{"compound": "cubic NiSi2", "space_group": "Fm-3m, cubic", "system": "La diffusion via vacancies, Si sublattice, paired with V_Si, rich limits at the elemental references or the onset of spontaneous vacancy formation, other compounds not considered", "method": "RPBE on r2SCAN geometries", "remark": "the same calculation in r2SCAN missed its lab check; an upper bound; diffusion in real samples may be far faster", "Ea for diffusion, equilibrium cv, Ni-rich [eV]": -0.82, "Ea for diffusion, equilibrium cv, Si-rich [eV]": -0.35}
{"compound": "cubic AlNi", "space_group": "Pm-3m, cubic", "system": "Ca diffusion via vacancies, Al sublattice, paired with V_Al, rich limits at the elemental references or the onset of spontaneous vacancy formation, other compounds not considered", "method": "RPBE on r2SCAN geometries", "remark": "the same calculation in r2SCAN missed its lab check; diffusion in real samples may be far faster", "Ea for diffusion, equilibrium cv, Ni-rich [eV]": 2.23, "Ea for diffusion, equilibrium cv, Al-rich [eV]": 3.27}